Computed values

Compound, Symmetry, System, Theory, Result
Ge₁₁Si, "P4̄m2, tetragonal", "neutral vacant Si site, 48-atom cell, Ge-rich", PET-OMat-S (machine-learned potential), defect formation energy 2.34 eV
YAg5Al7, C2, "Cd substituting for Al (next to 6 Ag, 7 Al and 1 Y), 1 in 14", PBEsol, substitution energy 0.06 eV
Ga₃Ge₂PtSr₃, "P6̄2m, hexagonal", "(101̄0)-oriented surface, 6.2 Å film", HSE12s, work function 3.05 eV
SSe₇TaW₃, "Pm, monoclinic", "neutral vacant Se site (site 2 of 7), 24-atom cell, from the pure elements", rVV10, defect formation energy 2.79 eV
BNi₂Pd, "Cmcm, orthorhombic", -, r2SCAN, density 9.489 g/cm³; mean distance to the nearest neighbour 2.089 Å; lattice constant a 2.962 Å; lattice constant b 8.319 Å; lattice constant c 6.665 Å; mean distance from Pd to its 15 nearest neighbours 2.625 Å
CsHf₄K₃Te₈, "R3m, rhombohedral", -, PET-OMat-S (machine-learned potential), elastic constant C44 18.85 GPa; highest zone-centre vibration of the computed cell 168.9 cm⁻¹; energy of mixing from KHfTe2 and CsHfTe2 in the R3m structure 7.253 meV/atom; Poisson's ratio (Hill average) 0.272; longitudinal speed of sound in a polycrystal 2.951 km/s; transverse speed of sound in a polycrystal 1.651 km/s
caesium hexachloroniobate(V), "R3̄m, rhombohedral", -, HSE06, calculated widest gap near the Fermi level 3.188 eV; calculated gap between filled and empty levels 3.188 eV
Nb4Mo3Ru2, P-3m1, -, r2SCAN, energy of formation -0.19 eV per atom